DFT results

- Cu2SiGeAs2Te2 (R3m), 2 + 2 superlattice: PET-OMat-S (machine-learned potential) ΔHf -0.02 eV/atom
- In2NbVO8 (Amm2), 1 + 1 superlattice: PBEsol (remark: doubtful) me* 2.43 m_e
- Ti3Ta3Ge2 (R32, No. 155), (1,1) superlattice: r²SCAN D_calc 10.47 g/cc, average distance from each atom to its closest neighbor 2.616 Å, length of lattice vector a 7.204 Å, length of lattice vector c 8.806 Å, mean interatomic distance between titanium and its 14 nearest neighbouring atoms 2.962 Å, mean interatomic distance between tantalum and its 14 nearest neighbouring atoms 2.955 Å
- TaAsP (Cm, No. 8): PET-OMAD-S (machine-learned potential) ΘD (elastic) 401.7 K
- InHfN2 (P4/nmm, No. 129), (4,4) superlattice: r²SCAN ΔHf -0.87 eV/atom
- BaSr2TeS2 (Cc): HSE06 calculated band gap 2.74 eV
- VMnCr (Cmmm), 1 + 1 superlattice: LDA DOS near EF (about ±0.4 eV) 0.920 states/eV per atom
- Ga2Ni2IrRuLi2 (P-4m2, No. 115), (1,1) superlattice: r²SCAN D_calc 9.667 g/cc, average distance from each atom to its closest neighbor 2.496 Å, length of lattice vector a 4.094 Å, length of lattice vector c 5.781 Å, mean interatomic distance between iridium and its 8 nearest neighbouring atoms 2.505 Å, mean interatomic distance between ruthenium and its 8 nearest neighbouring atoms 2.507 Å
- Pd4Mn4Co2PtFe (P1, No. 1), (4,4) superlattice: MACE-MPA-0 (machine-learned potential) V/N 13.9 Å3/atom
- CuPtBa2Sb2 (P-6m2, No. 187): BLYP DOS near EF (about ±0.4 eV) 0.438 states/eV per atom
- Cs2CAs2 (C2/m, No. 12): AM05 (remark: doubtful: it includes the strain energy of another functional's geometry) ΔHf 0.03 eV/atom
- ordered Ta0.5Nb0.5S2 (P3m1, No. 156), (4,4) superlattice: optB86b-vdW (remark: doubtful: it includes the strain energy of another functional's geometry) ΔHf -1.20 eV/atom
- Nb2S (P4/nmm): r2SCAN+D3(BJ) V/N 16.9 Å3/atom
- SnTi4Sb (P-6m2, No. 187), (1,1) superlattice: PBEsol ΔHf -0.42 eV/atom
- Al2Co2Ru2NbTa (P-4m2, No. 115), (2,2) superlattice: PBEsol D_calc 9.838 g/cc, average distance from each atom to its closest neighbor 2.605 Å, length of lattice vector a 4.259 Å, length of lattice vector c 12.06 Å, mean interatomic distance between niobium and its 8 nearest neighbouring atoms 2.612 Å, mean interatomic distance between tantalum and its 8 nearest neighbouring atoms 2.606 Å
- RbCsBr2Cl4 (R-3m, No. 166), (1,1) superlattice: r²SCAN (remark: doubtful) hole effective mass (harmonic mean over directions) 2.172 m_e